bcc Ba (110), top layer Ba, then Ba; r²SCAN; work function: 2.38 eV; vs measured: Ba (Im-3m): work function = 2.52 eV (thermionic)
AlCuSeS (110) (space group Cc, monoclinic), top layer Se, then Al, from the bulk band edges; HSE; electron affinity: 3.52 eV
EuZnSi (space group P63/mmc), (10-10) surface, ending in half a plane of Eu over ZnSi; r²SCAN; outer atoms move out from slab middle (Eu): 0.10 Å
corundum Al$_{2}$O$_{3}$, diffusion of the Cl$_{\mathrm{O}}$-V$_{\mathrm{O}}$ complex, q=+3; r²SCAN (remark: this method missed its lab check); migration barrier (in all three dimensions): 2.20 eV
hexagonal La2O3 (space group P-3m1), Hf on La's site next to interstitial H; PBE0 (remark: a level of Hf_La–H_i(-2) may be missing); binding energy (positive if they attract) (Hf_La(-1) + H_i(-1) → Hf_La–H_i(-2)): -0.03 eV
Zn2VN3 (space group Cmc21), Zn on V's site, in equilibrium with the phases into which the crystal would decompose; r²SCAN with HSE06 band edges; formation energy with Fermi level at valence band top (charge +3): 1.19 eV; formation energy with Fermi level at valence band top (charge +2): 1.77 eV; formation energy with Fermi level at valence band top (charge +1): 2.77 eV; formation energy with Fermi level at valence band top (charge 0): 4.31 eV; formation energy with Fermi level at valence band top (charge -2): 6.44 eV; formation energy with Fermi level at valence band top (charge -3): 8.40 eV
CuBi$_{2}$CsCl$_{8}$ (space group P$\bar{1}$, triclinic); r²SCAN+rVV10; nearest neighbours (Cu–Cl): 2.08 Å; nearest neighbours (Bi–Cl): 2.58 Å; nearest neighbours (Cs–Cl): 3.37 Å
monoclinic BiBa$_{2}$SbO$_{6}$ (20$\bar{1}$), top layer a half layer of Bi, then BaO$_{2}$; r²SCAN; empty surface states below conduction bottom: 0.17 eV; tensile surface stress averaged over directions: 1.3 N/m
Al$_{6}$CoSi$_{2}$ (0001) (space group P$\bar{6}$2m, hexagonal), top layer CoAl$_{3}$, then Al$_{3}$Si$_{2}$; r²SCAN; work function: 4.68 eV
In$_{6}$TeO$_{12}$ (0001) (space group R$\bar{3}$, rhombohedral), top layer 3 O, then 3 O and 3 In; r²SCAN; computed gap at face: 1.69 eV
tetragonal Mn3Ge (space group I4/mmm), (112) surface, ending in Mn3Ge over Mn3Ge; r²SCAN; outer atoms move out from slab middle (Ge): 0.21 Å
Cu$_{2}$O$_{5}$S (11$\bar{1}$) (space group C2/m, monoclinic), top layer a half layer of Cu, then O, O, S and CuO$_{2}$, from the bulk band edges; r²SCAN; electron affinity: 5.75 eV